Computed values

With r2SCAN+rVV10, we obtain for a shorted capacitor of wurtzite Al0.67Sc0.33N (0001) between Ti-ended TiN(111) electrodes (8 cation planes thick, ordered alloy with zigzag chains of the rarer cation, rock-salt TiN strained to fit the film, abrupt single-domain model, with Sc in place of all the outermost cations at its top interface, polarized toward the top interface, planes counted from the interface that the polarization points away from) (remark: not checked against measurements; the electrode is strained by up to 5.6%) an avg. cation Bader charge, cation plane no. 7 of 1.90 e and an avg. cation Bader charge, cation plane no. 8 of 1.63 e.
With r2SCAN+rVV10, we obtain for the short-circuited V/PbZr0.5Ti0.5O3/V heterostructure (tetragonal P4mm film, all layers (001)-oriented) (16 cation planes thick, ending in (Zr,Ti)O2 below and PbO above, ordered alloy, bcc V strained to fit the film, single domain, polarized toward the top interface, planes counted from the interface that the polarization points away from) (remark: not checked against measurements; the electrode is strained by up to 5.3%) an avg. cation Bader charge, cation plane no. 7 of 2.45 e, an avg. cation Bader charge, cation plane no. 8 of 1.40 e, an avg. cation Bader charge, cation plane no. 9 of 2.45 e, an avg. cation Bader charge, cation plane no. 10 of 1.40 e, an avg. cation Bader charge, cation plane no. 11 of 2.45 e and an avg. cation Bader charge, cation plane no. 12 of 1.40 e.
With r2SCAN+rVV10, we obtain for a shorted capacitor of tetragonal (P4mm) BaTiO3 (001) on SrO-ended SrRuO3(001) and under Ag(001) (17 cation planes thick, ending in TiO2, cubic perovskite SrRuO3 and fcc Ag strained to fit the film, abrupt single-domain model, polarized away from the top interface, reached by spontaneous reversal from the opposite polarity, planes counted from the interface that the polarization points away from) (remark: not checked against measurements) an avg. cation Bader charge, cation plane no. 7 of 2.29 e, an avg. cation Bader charge, cation plane no. 8 of 1.56 e, an avg. cation Bader charge, cation plane no. 9 of 2.29 e, an avg. cation Bader charge, cation plane no. 10 of 1.56 e, an avg. cation Bader charge, cation plane no. 11 of 2.28 e and an avg. cation Bader charge, cation plane no. 12 of 1.56 e.
Calculations on a shorted capacitor of polar (Pca21) Hf0.5Zr0.5O2 (001) between W(110) electrodes (8 cation planes thick, ordered alloy, bcc W strained to fit the film, abrupt single-domain model, polarization counted from cubic fluorite, with Pt in place of the metal of the electrode's first plane at its top interface, polarized toward the top interface, planes counted from the interface that the polarization points away from) with r2SCAN+rVV10 (remark: not checked against measurements; an electrode reconstructed) yield an avg. cation Bader charge, cation plane no. 7 of 2.67 e and an avg. cation Bader charge, cation plane no. 8 of 2.49 e.